First-principles data

At the r2SCAN on HSE06 geometries level, a complex of a nitrogen monovacancy and yttrium substituting for aluminum (V_{N}–Y_{Al}) in AlN (charge +2, spin 1/2, about Cs symmetry, nucleus: Al with 4 N at 1.82 to 2.22 Å, 3.82 Å from the atom with the most spin) (remark: the isotropic part lacks core polarization) shows an isotropic ²⁷Al HFCC of -5.21 MHz and a b(²⁷Al) = (A_∥ − A_iso)/2 of 1.44 MHz.

According to PBEsol on HSE06 geometries, F on O's site next to Hf on Al's site in θ-Al2O3 (C2/m) (charge -1, spin 1/2, on the O site with 3 Al at a mean 1.83 Å and the Al site with 6 O at a mean 1.93 Å, about C1 symmetry, nucleus: Al with 3 O at 1.80 to 1.89 Å, 2.8 Å from the atom with the most spin) (remark: the isotropic part lacks core polarization) has an isotropic ²⁷Al HFCC of 55.2 MHz and a b(²⁷Al) = (A_∥ − A_iso)/2 of 10.7 MHz.